GGA-PBEsol run on (101̄0) Ti₂Ga surface (P6₃/mmc), 11.6 Å film finished: surface formation energy = 2.35 J/m²
PW91 run on (101) SrFe₂As₂ surface (I4/mmm), 3.7 Å film (remark: doubtful: it includes the strain energy of another functional's geometry) finished: surface formation energy = 1.09 J/m²
GGA-PBE run on (112̄0) ordered MgS₀.₆Se₀.₄ surface (R3m), 4.1 Å film finished: surface formation energy = 0.40 J/m²
GGA-PBEsol run on (112̄0) In₂AlSb₂As surface (P3m1), 8.9 Å film finished: surface formation energy = 0.49 J/m²
GGA-PBEsol run on (101̄0) TaNb₂N₃ surface (P6̄2m), 13.4 Å film (remark: doubtful: it includes the strain energy of another functional's geometry) finished: surface formation energy = 2.91 J/m²
GGA-PBEsol run on (001) rutile GeO₂ surface (P4₂/mnm), 4.4 Å film (remark: doubtful: it includes the strain energy of another functional's geometry) finished: surface formation energy = 2.57 J/m²
PBE+D3(BJ) run on (110) LiZnN surface (F4̄3m), 8.6 Å film (remark: doubtful: it includes the strain energy of another functional's geometry) finished: surface formation energy = 1.61 J/m²
LDA run on (112̄0) NaNbSeS surface (P6̄m2), 3.4 Å film finished: surface formation energy = 1.12 J/m²
LDA run on In2AlP2As (P3m1), (11-20) surface, 8.3 Å film (remark: doubtful: it includes the strain energy of another functional's geometry) finished: surface formation energy = 0.76 J/m²
MACE-MPA-0 (machine-learned potential) run on Fe3MnPtNi (P4mm), (110) surface, 7.2 Å film finished: surface formation energy = 2.27 J/m²
GGA-PBE run on (112̄0) ordered Cd₀.₅Zn₀.₅Te surface (P3m1), 9.0 Å film finished: surface formation energy = 0.16 J/m²
RPBE run on (110) L21 Ni₂MnIn surface, 6.3 Å film (remark: doubtful: it includes the strain energy of another functional's geometry) finished: surface formation energy = 1.27 J/m²
revPBE run on A-type Y2O3 (P-3m1), (0001) surface, 11.8 Å film (remark: doubtful: it includes the strain energy of another functional's geometry) finished: surface formation energy = 0.53 J/m² [observed: Y2O3 (cubic, Ia-3): mean surface energy 1.66 J/m² (surface enthalpy)]
SevenNet-l3i5 (machine-learned potential) run on (112̄0) TaMoC₂ surface (P6̄m2), 4.4 Å film finished: surface formation energy = 2.98 J/m²
PET-MAD-S 1.6 (machine-learned potential) run on Cu2HgZn (Pmmm), (110) surface, 4.3 Å film finished: surface formation energy = 0.91 J/m²
MACE-MPA-0 (machine-learned potential) run on (110) β′-CuZn surface, 6.2 Å film finished: surface formation energy = 1.01 J/m²